Formula & System & Method & Remark & Result \\
\hline
clean (111) surface of Al & reaction C5H5* + H* → CpH (ligand's removal by adsorbed hydrogen; following CpH → C5H5* + H*), surface supercell of 1.10 nm² & r2SCAN+rVV10 & - & d(H–C) at the TS (bond formed) 1.65 angstrom; transition-state interatomic distance of the H–Al bond broken in the reaction, smaller of two values 1.73 angstrom; transition-state interatomic distance of the H–Al bond broken in the reaction, larger of two values 3.35 angstrom; R(C-Al) in the transition-state geometry, bond broken 2.95 angstrom; lower bound on the size of the imaginary frequency along the reaction coordinate at the TS 803 cm-1 \\
bare Co(0001) & ordered monolayer of the alcohol C12H26O (R-OH → RO* + ½ H2, R = dodecyl), 5.44 molecules per nm², 2 per cell & optB88-vdW on rev-vdW-DF2 geometries & not checked against measurements; noisy by about 0.05 eV & substrate work function before coating 5.24 eV \\